DFT results

- Ba4O15SrTa4 [P-3m1, No. 164]: SevenNet-l3i5 (machine-learned potential) (remark: doubtful: the cell and its end members may not have kept one structure) formation energy referenced to the P-3m1 phases of Ba5Ta4O15 and Sr5Ta4O15 -1.828 meV/atom